DFT results

At the HSE06 level, an atomically thin sheet of MoSeTe (remark: doubtful) shows an electron affinity (EA) of 4.02 eV.